DFT results

According to PET-OMAD-S+D3(BJ) (machine-learned potential), CsKNa2Se2 (P4mm) has a lowest optical phonon at the zone centre (negative if imaginary) of 64.90 cm⁻¹, a mean lattice thermal conductivity at 300 K of 1.111 W/(m K), a lattice thermal conductivity across the c axis at 300 K of 1.321 W/(m K), a lattice thermal conductivity along the c axis at 300 K of 0.692 W/(m K) and a mean lattice thermal conductivity at 300 K with a single isotope of each element of 1.114 W/(m K).
At the GGA-PBEsol level, LiAgGa2Te4 (I-4) shows a lowest optical phonon at the zone centre (negative if imaginary) of 35.86 cm⁻¹.
According to GGA-PBEsol, Zn3SSe2 (P3m1) has a lowest optical phonon at the zone centre (negative if imaginary) of 33.56 cm⁻¹.
According to r²SCAN, In3Al2P4Sb (R3m) (ε_biax = +4.5% in the (0001) plane) has a lowest optical phonon at the zone centre (negative if imaginary) of 34.69 cm⁻¹.
At the r2SCAN+rVV10 level, Au2Tl2I3Br5 (P1) shows a lowest optical phonon at the zone centre (negative if imaginary) of 24.58 cm⁻¹.
According to HSE, SnSi3CGe3 (Amm2) has a lowest optical phonon at the zone centre (negative if imaginary) of 57.62 cm⁻¹.
At the HSE level, LaRh2P2 (I4/mmm) shows a lowest optical phonon at the zone centre (negative if imaginary) of 86.95 cm⁻¹.
At the HSEsol level, Ru2Al3 (I4/mmm) shows a lowest optical phonon at the zone centre (negative if imaginary) of 154.7 cm⁻¹.
At the GGA-PBEsol level, CaPtGe (Imm2) shows a lowest optical phonon at the zone centre (negative if imaginary) of 77.42 cm⁻¹.
At the CAM-B3LYP+SOC level, Na2TiTeO6 (R-3) shows a lowest optical phonon at the zone centre (negative if imaginary) of 74.18 cm⁻¹.
According to r²SCAN, Sc4HfTaCo6 (I4/mmm) has a lowest optical phonon at the zone centre (negative if imaginary) of 90.50 cm⁻¹.
At the rVV10 level, alpha-N (Pa-3) (remark: doubtful: the result may have an error that comes from the set-up or the analysis) shows a lowest optical phonon at the zone centre (negative if imaginary) of -34.56 cm⁻¹.
At the MACE-MPA-0 (machine-learned potential) level, Nb4Rh4Sn3Sb (P-43m) (in the unit cell of Nb4Rh4Bi3Sb) shows a lowest optical phonon at the zone centre (negative if imaginary) of 99.84 cm⁻¹.
At the WC level, GeSe2 (P3121) shows a lowest optical phonon at the zone centre (negative if imaginary) of 22.67 cm⁻¹.
At the rVV10 level, γ-InSe shows a lowest optical phonon at the zone centre (negative if imaginary) of 37.71 cm⁻¹.
According to HSE, InAl3Ga3P4Sb3 (Cm) has a lowest optical phonon at the zone centre (negative if imaginary) of 43.19 cm⁻¹.
According to vdW-DF, TiAgCu4 (F-43m) has a lowest optical phonon at the zone centre (negative if imaginary) of 66.49 cm⁻¹.
According to HSE, TiV2Rh9 (P-3m1) has a lowest optical phonon at the zone centre (negative if imaginary) of 102.3 cm⁻¹.
At the GGA-PBEsol level, In5P4Sb (I-4) (on the lattice of In5As4Sb) shows a lowest optical phonon at the zone centre (negative if imaginary) of 62.02 cm⁻¹.
At the HSE level, Cd3Zn3SeTe5 (P3m1) (at 0.5 GPa) shows a lowest optical phonon at the zone centre (negative if imaginary) of 21.07 cm⁻¹.
At the r2SCAN+D3(BJ)-ATM level, FrCs3Br4 (Cmmm) shows a lowest optical phonon at the zone centre (negative if imaginary) of 20.24 cm⁻¹, a mean electronic relative permittivity of 2.494 and a long-wavelength refractive index (mean over directions) of 1.579.
At the PET-OMat-S+D3(BJ) (machine-learned potential) level, AgAlSnTe4 (I-4) shows a lowest optical phonon at the zone centre (negative if imaginary) of 39.97 cm⁻¹.
According to PET-OMat-S (machine-learned potential), LaGd2In3 (P4/mmm) (remark: doubtful: it relaxed to a cell whose proportions differ from the given one's by over 8%) has a lowest optical phonon at the zone centre (negative if imaginary) of 54.15 cm⁻¹.
At the PET-OMAD-S (machine-learned potential) level, Pb4CGe3 (P3m1) shows a lowest optical phonon at the zone centre (negative if imaginary) of -46.74 cm⁻¹.
According to PET-MAD-S 1.6 (machine-learned potential), ScRhAu2 (P4/mmm) has a lowest optical phonon at the zone centre (negative if imaginary) of 91.28 cm⁻¹.
According to PET-MAD-S 1.6 (machine-learned potential), TiPt4Al (Cmmm) (+3% (001) biaxial strain, out-of-plane dimension fixed) has a lowest optical phonon at the zone centre (negative if imaginary) of 46.62 cm⁻¹.
According to PET-OMAD-S (machine-learned potential), Sn6O (P-31m) has a lowest optical phonon at the zone centre (negative if imaginary) of -92.62 cm⁻¹.
At the HSE level, Au3Cu (Pm-3m) (+1.2% shear strain between [110] and [001]) shows a lowest optical phonon at the zone centre (negative if imaginary) of 83.47 cm⁻¹.
According to GGA-PBEsol, β-HfMo2O8 (C2/c) (-1% biaxial strain in the (001) plane) has a lowest optical phonon at the zone centre (negative if imaginary) of 61.54 cm⁻¹.
According to HSE, CuZn2AlS4 (I-4) has a lowest optical phonon at the zone centre (negative if imaginary) of 90.13 cm⁻¹.
At the PET-OMAD-S (machine-learned potential) level, Mg3Y2Zr (P4/mmm) shows a lowest optical phonon at the zone centre (negative if imaginary) of 90.22 cm⁻¹.
According to r²SCAN, CaSF (C2/m) has a lowest optical phonon at the zone centre (negative if imaginary) of 82.88 cm⁻¹.